DFT results

- intermediate of Si-Sn bond oxidation by HO$_{2}$⁻ in water, computed on the SiH$_{2}$(OH)-SnH$_{3}$ cluster model of SiGeSn, 3 further explicit waters, etchant at 1 mol/L, multistep oxidation; at this point: adduct: B3LYP-D4/C-PCM Si-Sn distance (bond to the leaving group) 3.051 Å